amorphous InGaZnO$_4$ with a low mass density of 5.53 g cm⁻³, Ga atom (bonded to 4 O; 3.86 Å from the defect) at an O vacancy (charge 0; the missing O was bonded to 1 In, 1 Ga and 1 Zn; nearest metals Zn at 2.2 Å, In at 2.2 Å, Ga at 2.6 Å, Zn at 3.2 Å and Zn at 3.3 Å) / r2SCAN (remark: such values missed their lab check; a learned potential made the glass; it may ionize in a larger cell) / quadrupole coupling C_Q of ⁷¹Ga 19.4 MHz / field-gradient asymmetry η 0.32
O vacancy near the interface of orthorhombic Hf$_{0.5}$Zr$_{0.5}$O$_2$(100) on amorphous SiO$_2$, z = 4.6 Å into a-SiO$_2$ (z = 0 at interface 2), bonding neighbors: 2 Si / r2SCAN (remark: one site in one model; a metastable level in HSE06; not converged with the cell's size; the same calculation in HSE06 missed its lab check) / transition level above valence band of orthorhombic Hf0.5Zr0.5O2 (+2/+1) 2.67 eV
splitting of surface-bound AlO into adsorbed aluminum and oxygen atoms on Mo(321) / RPBE//rev-vdW-DF2 / activation barrier from the adsorbed reactant 0.87 eV
atomic Cl adsorbed on hydroxylated α-Al2O3(1-102), with 4.1 terminal OH and 4.1 bridging OH per nm², coverage 0.82 per nm² / ωB97M-V//r2SCAN+rVV10 (remark: not checked against measurements) / adsorption energy (negative if bound) -0.96 eV / adsorption energy (against half a free Cl2 molecule) 0.29 eV